β-Ga₂O₃ (C2/m), substitutional arsenic on the gallium site, on the Ga site with 4 O neighbours at a mean 1.84 Å, net spin 0 μB at charge +2 and 1 μB at charge +1 by HISS (remark: one charge is never the lowest (negative U); the host also self-traps holes; from an extrapolated curve; such barriers missed their lab check, and real ones can be far lower) -> nonradiative hole capture barrier in the Marcus approximation, charge state +1 before capture 0.45 eV
Si, carbon-bismuth pair (C_Si–Bi_Si), net spin 0 μB at charge +1 and 1 μB at charge 0 by DD-r²SCAN (remark: such barriers missed their lab check, and real ones can be far lower) -> Marcus barrier for electron capture in charge state +1 0.04 eV, nonradiative hole capture barrier in the Marcus approximation, charge state 0 before capture 0.16 eV